Computed values

Q: What does r2SCAN on HSE06 geometries give for nitrogen incorporated on the oxygen sublattice adjacent to the hydrogen interstitial in low quartz (silica) (charge +1, spin 1/2, about C1 symmetry, nucleus: O with 2 Si at 1.61 to 1.62 Å, 3.26 Å from the atom with the most spin) (remark: in a test radical the isotropic part was over 25% off the all-electron value)?
A: The ¹⁷O isotropic hyperfine coupling constant is -3.05 MHz and the b(¹⁷O) in A∥ = a + 2b is -1.51 MHz.

Task: estimate the PBEsol on HSE06 geometries result for aluminum incorporated on the hafnium sublattice adjacent to nitrogen incorporated on the oxygen sublattice in monoclinic hafnium oxide (P21/c) (charge +3, spin 1/2, on the O site with 3 Hf at a mean 2.08 Å, about C1 symmetry, nucleus: O with 1 N at 1.30 Å and 2 Hf at 2.16 to 2.38 Å, 1.3 Å from the atom with the most spin).
Answer: ¹⁷O isotropic hyperfine coupling constant -10.7 MHz, b(¹⁷O) in A∥ = a + 2b -40.2 MHz, nuclear quadrupole coupling constant of ¹⁷O -10.8 MHz and N↑ − N↓ in the atom's Voronoi cell 0.238 electrons